rev-vdW-DF2 gives an isolated sheet of Mo4Se7S (R3m, No. 160) (1L nanosheet) (remark: doubtful) an ionization potential of 5.61 eV. HSE06+D3 gives an isolated sheet of GeAsSe (C2/m, No. 12) (thickness of 3 layers) an ionization potential of 5.23 eV.